PBE predicts that MgZn3O4 (space group Pmm2) has an average electron effective mass of 0.20 m0.
PBE gives NaBr2F (space group P4/mmm) (at 1.5 GPa) a volume of 23.4 Å³ per atom.
MS2 gives SrFeCO2 (space group P4/mmm) (spins ferromagnetic) a net magnetic moment μ of 0.17 μ_B/atom.
PBEsol gives In4Al2P3As3 (space group Pmm2) (-2% biaxial strain in the (001) plane) a unit cell dimension a of 4.041 Å, a b lattice parameter of 4.059 Å, a c-axis length of 17.89 Å, a crystal density of 4.703 g/cm3, an average nearest-neighbor distance ⟨d_NN⟩ of 2.482 Å and a minimum distance from P to its nearest neighbors of 2.394 Å.
PET-MAD-S 1.6 (machine-learned potential) gives Al3PAsSb (space group P3m1) (at 4 GPa) a volume of 22.8 Å³ per atom.
PBEsol gives HfNb2TiO8 (space group Cmm2) (+1.5% biaxial strain in the (010) plane) a maximum local spin moment of 0.589 μB, a ΔE vs. the undeformed cell of 8.055 meV atom⁻¹ and an average in-plane stress (tensile positive) of 7.704 GPa.
rev-vdW-DF2 gives Ni2OSBr2 (space group Pmm2) a longest Br bond length in the first coordination shell of 2.421 Å.
SCAN gives TaWMo2 (space group P2/m) (-2% biaxial strain in the (001) plane) a density of states within about 0.2 eV of the Fermi energy of 0.405 states/eV per atom and a Fermi velocity averaged over the Fermi surface of 7.761 10⁵ m/s.